1. TiN(111), with a full layer of O in the places of the next N, and H on one O in three, band of the symmetric Ti-O stretch of O bonded to three Ti (the lower in wavenumber of 2 such; 7 modes per cell), 0.9 nm² cell: PBEsol (remark: an idealized termination) average interatomic distance in the bonds that stretch 1.970 Å